Ru2RhCo2Al5 (Pm) by PET-OMat-S (machine-learned potential) => formation energy from the elements -0.7 eV atom⁻¹
Ga5AlAsSb5 (Pm), point defect Ge(Ga) (site 5 of 5), sublattice concentration 1/20 by DFT (LDA) (remark: doubtful: it includes the strain energy of another functional's geometry) => energy of substitution 0.9 eV
La3PSe2 (Immm), (001) surface, 12.8 Å film by DFT (r2SCAN) => surface energy σ 0.8 J m⁻²
Hf2InB2(110) surface (Cmmm), 6.1 Å slab by r2SCAN+SOC => density of states N(E) averaged over approximately E_F ± 0.2 eV 0.458 states/eV per atom
Tl2SeBr6 (I4/m) by hybrid DFT (HSE06) => average volume per atom 33 Å3/atom
Sn2Si5(100) surface (C2/m), d_slab = 16.4 Å, hydrogen termination by DFT (LDA) (remark: doubtful: it includes the strain energy of another functional's geometry) => E_surf with the bulk solid and H2 molecules as reference states 0.333 J m⁻²
BaSrMnO4 (I4mm), point defect Y(Sr), sublattice concentration 1/4 by DFT (r2SCAN) => net spin magnetisation per cell 1 μ_B, highest spin moment of any atom 3.001 μ_B
Pd2BiTe3 (P-3m1), point defect I(Te), sublattice concentration 1/18 by hybrid DFT (HSE06) => energy of substitution 0.4 eV